Computed values

NaOH·H2O (Pc)
functional: DFT-HSE06
calculated least direct gap: 6.10 eV